First-principles data

Formula & Space group & Theory & Remark & Maximum zone-center phonon frequency (no LO-TO splitting) [1/cm] \\
\hline
Cs2RbInF4 & P2/m, No. 10 & vdW-DF2 & without LO-TO splitting & 223 \\